Computed values

gas-phase dissociation Ni(CNMe)⁺ → Ni⁺ + CNMe, CNMe: methyl isocyanide by ωB97M-V//ωB97X-D3(BJ) (remark: not checked against measurements; unsure, as CCSD(T) disagrees) => fragmentation energy at 0 K 3.03 eV
gas-phase dissociation Ru(CO)4(thf)⁺ → Ru(CO)4 + THF⁺, thf: tetrahydrofuran by ωB97M-V//ωB97X-D3(BJ) (remark: not checked against measurements) => fragmentation energy at 0 K 3.40 eV
the gas-phase dissociation GeMe3(CH2tBu)⁺ → GeMe2(CH2tBu)⁺ + CH3 by ωB97M-V//ωB97X-D3(BJ) (remark: not checked against measurements) => fragmentation energy at 0 K 0.93 eV
gas-phase dissociation of the weakly bound complex SiH₂(OH₂)⁻ into SiH(OH₂) and H⁻ by ωB97M-V//ωB97X-D3(BJ) (remark: not checked against measurements) => fragmentation energy at 0 K 3.39 eV
gas-phase dissociation TaCl4(NEtMe)⁻ → TaCl4⁻ + NEtMe by ωB97M-V//ωB97X-D3(BJ) (remark: not checked against measurements; a ground state's spin is unsure) => fragmentation energy at 0 K 3.36 eV
gas-phase dissociation Cu(nacnac)(NH3)⁺ → Cu(nacnac)⁺ + NH3, nacnac: N,N'-dimethyl-2,4-pentanediiminato by ωB97M-V//ωB97X-D3(BJ) (remark: not checked against measurements) => fragmentation energy at 0 K 1.42 eV
gas-phase reaction MnO₂⁻ → MnO⁻ + O by ωB97M-V//ωB97X-D3(BJ) (remark: not checked against measurements; unsure, as CCSD(T) disagrees) => fragmentation energy at 0 K 4.92 eV
gas-phase reaction CClBr₃⁻ → CBr₃⁻ + Cl by ωB97M-V//ωB97X-D3(BJ) (remark: not checked against measurements) => fragmentation energy at 0 K 2.11 eV
gas-phase dissociation CH2tBu⁺ (rearranged) → tBu⁺ + CH2, parent molecule: neopentyl radical by ωB97M-V//ωB97X-D3(BJ) (remark: not checked against measurements) => fragmentation energy at 0 K 4.27 eV
the gas-phase dissociation IrCl2(NH2)⁻ → IrCl2 + NH2⁻ by ωB97M-V//ωB97X-D3(BJ) (remark: not checked against measurements) => fragmentation energy at 0 K 4.35 eV
gas-phase dissociation NbEtCl4⁺ → NbEtCl3 + Cl⁺ by ωB97M-V//ωB97X-D3(BJ) (remark: not checked against measurements) => fragmentation energy at 0 K 7.32 eV
gas-phase dissociation MoCl4(OEt)⁻ → MoCl3(OEt) + Cl⁻ by ωB97M-V//ωB97X-D3(BJ) (remark: not checked against measurements) => fragmentation energy at 0 K 2.46 eV
the gas-phase dissociation PHF2⁺ → PF2 + H⁺ by ωB97M-V//ωB97X-D3(BJ) (remark: not checked against measurements) => fragmentation energy at 0 K 6.25 eV
unimolecular dissociation pathway SnH₂(NH₂)₂⁻ → NH₂⁻ + SnH₂(NH₂) in vacuum by ωB97M-V//ωB97X-D3(BJ) (remark: not checked against measurements; the ion is at best metastable) => fragmentation energy at 0 K 2.21 eV
RhH(PF₃)⁺ → H⁺ + Rh(PF₃) in the gas phase by ωB97M-V//ωB97X-D3(BJ) (remark: not checked against measurements; unsure, as CCSD(T) disagrees) => fragmentation energy at 0 K 8.19 eV
gas-phase dissociation GaMe2(O2CH)⁻ (rearranged) → GaMe(O2CH) + CH3⁻ by ωB97M-V//ωB97X-D3(BJ) (remark: not checked against measurements) => fragmentation energy at 0 K 3.29 eV
bond cleavage in isolated SbCl⁻ to give Sb + Cl⁻ by ωB97M-V//ωB97X-D3(BJ) (remark: not checked against measurements) => fragmentation energy at 0 K 1.13 eV
removal of one neutral PF₃ fragment from the free RhH(PF₃)₂⁻ ion to leave RhH(PF₃)⁻ by ωB97M-V//ωB97X-D3(BJ) (remark: not checked against measurements) => fragmentation energy at 0 K 1.66 eV
the gas-phase dissociation GeH3(OMe)⁻ → GeH3 + OCH3⁻ by ωB97M-V//ωB97X-D3(BJ) (remark: not checked against measurements; the ion is at best metastable) => fragmentation energy at 0 K 1.50 eV
gas-phase dissociation AsCl2(OEt)⁻ → AsCl(OEt) + Cl⁻ by ωB97M-V//ωB97X-D3(BJ) (remark: not checked against measurements) => fragmentation energy at 0 K 1.16 eV
TaCl₅(NH₃)⁺ → TaCl₅⁺ + NH₃ (gas phase) by ωB97M-V//ωB97X-D3(BJ) (remark: not checked against measurements) => fragmentation energy at 0 K 1.72 eV
Ag(CO)⁺(g) → Ag(g) + CO⁺(g) by ωB97M-V//ωB97X-D3(BJ) (remark: not checked against measurements) => fragmentation energy at 0 K 7.93 eV
the gas-phase dissociation SnFI3⁻ → SnFI2⁻ + I by ωB97M-V//ωB97X-D3(BJ) (remark: not checked against measurements) => fragmentation energy at 0 K 1.03 eV
the gas-phase dissociation ScCl2(OiPr)⁻ → ScCl2 + OiPr⁻ by ωB97M-V//ωB97X-D3(BJ) (remark: not checked against measurements) => fragmentation energy at 0 K 4.59 eV
gas-phase dissociation SiMe3(OtBu)⁺ → SiMe2(OtBu)⁺ + CH3 by ωB97M-V//ωB97X-D3(BJ) (remark: not checked against measurements) => fragmentation energy at 0 K 0.64 eV
Sb(OH)₂ + OH⁺ product channel in the gas-phase dissociation of Sb(OH)₃⁺ by ωB97M-V//ωB97X-D3(BJ) (remark: not checked against measurements) => fragmentation energy at 0 K 7.00 eV
removal of one neutral SiH₃ fragment from the free Si(SiH₃)Cl₂⁻ ion to leave SiCl₂⁻ by ωB97M-V//ωB97X-D3(BJ) (remark: not checked against measurements) => fragmentation energy at 0 K 2.88 eV
gas-phase dissociation SeMe(SH)⁺ → SeMe⁺ + SH by ωB97M-V//ωB97X-D3(BJ) (remark: not checked against measurements) => fragmentation energy at 0 K 2.96 eV
gas-phase dissociation RuCpMe(CO)⁻ → RuCpMe⁻ + CO by ωB97M-V//ωB97X-D3(BJ) (remark: not checked against measurements; far from the other functionals; a ground state's spin is unsure) => fragmentation energy at 0 K 2.68 eV
gas-phase dissociation HNsBu2⁺ → CH3CH2CH(CH3)NHC(CH3)CH2CH3⁺ + H, parent molecule: di-sec-butylamine by ωB97M-V//ωB97X-D3(BJ) (remark: not checked against measurements) => fragmentation energy at 0 K 0.80 eV
gas-phase reaction GeBrI₃⁻ → GeI₃ + Br⁻ by ωB97M-V//ωB97X-D3(BJ) (remark: not checked against measurements) => fragmentation energy at 0 K 2.22 eV
the gas-phase dissociation Hf(NH2)2(NMe2)2⁺ → Hf(NH2)(NMe2)2 + NH2⁺ by ωB97M-V//ωB97X-D3(BJ) (remark: not checked against measurements) => fragmentation energy at 0 K 8.67 eV